| Formula | Symmetry | System | Theory | Remark | Result |
|---|---|---|---|---|---|
| HfVGe2 | Imm2, No. 44 | - | MS-PBEl | doubtful: the cell isn't fully relaxed | electronic density of states near the Fermi level (within about 0.2 eV) 0.861 states/eV per atom; Fermi-surface average of vF 2.307 10⁵ m/s |
| VClBr3 | Pmn21, No. 31 | under an applied pressure of 2 GPa | LDA | - | electronic density of states near the Fermi level (within about 0.2 eV) 0.822 states/eV per atom; electron spin polarization in an energy window around EF 100 %; largest on-site spin moment 1.099 Bohr magnetons |
| ZnLi3 | I4/mmm | - | HSE12 | - | electronic density of states near the Fermi level (within about 0.2 eV) 0.313 states/eV per atom; Fermi-surface average of vF 10.40 10⁵ m/s |
| BaAuSi | Pmma, No. 51 | at the lattice parameters of SrAuSi | r²SCAN | doubtful | electronic density of states near the Fermi level (within about 0.2 eV) 0.321 states/eV per atom |
| Mg6CdZn | I4/mmm, No. 139 | - | LDA (VWN) | - | electronic density of states near the Fermi level (within about 0.2 eV) 0.384 states/eV per atom |
| Hf2NiIr | Fm-3m, No. 225 | - | WC | - | electronic density of states near the Fermi level (within about 0.2 eV) 0.809 states/eV per atom |
| FeRhCoSi | F-43m, No. 216 | - | r2SCAN+rVV10 | - | electronic density of states near the Fermi level (within about 0.2 eV) 0.637 states/eV per atom; Fermi-surface average of vF 3.602 10⁵ m/s; electron spin polarization in an energy window around EF -51.54 %; largest on-site spin moment 3.254 Bohr magnetons |
| Hf2Ti2O | P-3m1, No. 164 | - | MGGAC | - | electronic density of states near the Fermi level (within about 0.2 eV) 0.712 states/eV per atom |
| FeB-type HfSi | Pnma, No. 62 | under an applied pressure of 7.5 GPa | r2SCAN+SOC | - | electronic density of states near the Fermi level (within about 0.2 eV) 0.180 states/eV per atom |
| CaIrP | P-6m2, No. 187 | - | r²SCAN | - | electronic density of states near the Fermi level (within about 0.2 eV) 0.633 states/eV per atom; Fermi-surface average of vF 5.384 10⁵ m/s; direction-averaged Drude plasma frequency 6.057 eV; basal-plane Drude plasma energy ħω_p 7.221 eV; unscreened plasma frequency along c 2.407 eV; direction-averaged ρλ 10.12 10⁻¹⁶ Ω m² |
| La2ZnGa | Pmm2 | - | optB88-vdW | - | electronic density of states near the Fermi level (within about 0.2 eV) 0.872 states/eV per atom; Fermi-surface average of vF 2.720 10⁵ m/s |
| In4AlAs3Sb2 | R3m, No. 160 | -1.5% biaxial strain parallel to (0001) | r²SCAN | - | electronic density of states near the Fermi level (within about 0.2 eV) 0.029 states/eV per atom; total energy per atom referenced to zero strain 4.719 meV per atom; average of the two in-plane principal stresses (tension taken as positive) -1.721 GPa |
| TiCr2 | Fd-3m, No. 227 | [111] axis strained uniaxially by +0.5% | LDA | - | electronic density of states near the Fermi level (within about 0.2 eV) 0.548 states/eV per atom; total energy per atom referenced to zero strain 0.121 meV per atom; uniaxial stress σ (positive in tension) 1.052 GPa |
| ScTiInAl | I4/mmm, No. 139 | - | HSE06 | - | electronic density of states near the Fermi level (within about 0.2 eV) 0.270 states/eV per atom; electron spin polarization in an energy window around EF -1.30 %; isotropic shear modulus μ (Hill approximation) 57.98 GPa; Hill Young's modulus EH 141.6 GPa; c11 138.4 GPa; c12 62.39 GPa |
| Cu7Ag | Fm-3m, No. 225 | - | r2SCAN-L | - | electronic density of states near the Fermi level (within about 0.2 eV) 0.312 states/eV per atom |
| InAg4Sn | C2/m, No. 12 | - | r²SCAN | - | electronic density of states near the Fermi level (within about 0.2 eV) 0.283 states/eV per atom |
| TaMoCN | R3m, No. 160 | at the lattice parameters of TaNbCN | r²SCAN | - | electronic density of states near the Fermi level (within about 0.2 eV) 0.365 states/eV per atom; Fermi-surface average of vF 5.544 10⁵ m/s; direction-averaged Drude plasma frequency 5.451 eV; basal-plane Drude plasma energy ħω_p 6.446 eV; unscreened plasma frequency along c 2.460 eV; direction-averaged ρλ 10.16 10⁻¹⁶ Ω m² |
| PtRh2Cu | Cmmm, No. 65 | - | LDA | - | electronic density of states near the Fermi level (within about 0.2 eV) 1.555 states/eV per atom; Fermi-surface average of vF 3.026 10⁵ m/s |
| TiRhNiCu | Pmmm, No. 47 | at the lattice parameters of HfRhNiCu | HSE06 | - | electronic density of states near the Fermi level (within about 0.2 eV) 0.258 states/eV per atom; largest on-site spin moment 0.087 Bohr magnetons |
| SnSiC | P-3m1 | +3% uniaxial strain along [1-100], other dimensions held | PBEsol | - | electronic density of states near the Fermi level (within about 0.2 eV) 0.139 states/eV per atom; total energy per atom referenced to zero strain 8.876 meV per atom; uniaxial stress σ (positive in tension) 5.085 GPa |
| Y2ZnGa3 | P3m1 | - | LDA | - | electronic density of states near the Fermi level (within about 0.2 eV) 0.521 states/eV per atom |
| CaAgZnAl2 | Imm2, No. 44 | - | AM05 | - | electronic density of states near the Fermi level (within about 0.2 eV) 0.431 states/eV per atom |
| MgLa4Ga | P4/mmm | - | PBEsol | doubtful | electronic density of states near the Fermi level (within about 0.2 eV) 1.326 states/eV per atom |
| LaPtGe3 | I4mm | +3% uniaxial strain along [001], other dimensions held | r2SCAN+SOC | - | electronic density of states near the Fermi level (within about 0.2 eV) 0.254 states/eV per atom; total energy per atom referenced to zero strain 8.616 meV per atom; uniaxial stress σ (positive in tension) 4.403 GPa |